Compound & Space group & Case & Theory & Calculated electronic band gap [eV] & experiment \\
\hline
HfS3Se5Sn3 & Pm & - & r2SCAN+rVV10 & 0.0 & - \\
barium sulfide & P63/mmc & +2.4% uniaxial strain along [1-100], other dimensions held & PBEsol & 2.3 & unstrained BaS (NaCl type, Fm-3m): band gap = 3.81 eV (single crystal, 2 K, indirect, X conduction band to Γ valence band) \\
CWZr & P3m1 & -1.5% biaxial strain in the (11-20) plane & PBEsol & 0.0 & - \\
Pd2Au2In3Sn & Amm2 & - & WC & 0.0 & - \\
Ca2Cl3PSn & P4/mmm & - & PBEsol & 0.0 & - \\
ordered ZnSe0.75Te0.25 & Cm & +3% uniaxial strain along [010], other dimensions held & HSE06@PBE & 1.6 & - \\
ordered In0.5Ga0.5S & R3m & on the lattice of InGaSe2 & PBE+D3 & 0.5 & - \\
AgAlNi2 & Fm-3m & - & PBEsol & 0.0 & - \\